strontium indium tin oxide SrIn2SnO6 (No. 146)
functional: DFT-r2SCAN
energy above hull: 74 meV/atom
cohesive energy: 4.78 eV/atom
density: 6.50 g/cm³
formation energy with spin-orbit coupling: -2.089 eV/atom

Mg-Ir-Ga compound Mg2Ir2Ga (No. 127)
functional: DFT-r2SCAN
interband ε2 (0.5 eV): 0.14
interband ε2 (0.75 eV): 3.2
interband ε2 (1 eV): 6.8
interband ε2 (1.25 eV): 6.4
interband ε2 (1.5 eV): 10
interband ε2 (2 eV): 19

europium zirconium sulfide EuZrS3 (No. 62)
functional: DFT-r2SCAN
elastic constant (C44): 39.8 GPa
elastic constant (C55): 31.8 GPa
elastic constant (C66): 54.4 GPa

radium europium nickel oxide RaEu2NiO5 (No. 71)
functional: r²SCAN+U
sizes of spin moments (with spin-orbit coupling, Eu): 5.95 μB
sizes of spin moments (with spin-orbit coupling, Ni): 1.59 μB